Simulation summary

Crystal & Case & Method & Wiberg bond order from Mn to oxo & Wiberg bond order from Mn to hydroxide \\
\hline
[MnO$_2$(OH)$_2$] in water & tetrahedral, doublet & ωB97M-V/SMD//B3LYP-D4 with no outer waters & 1.64 & 0.79 \\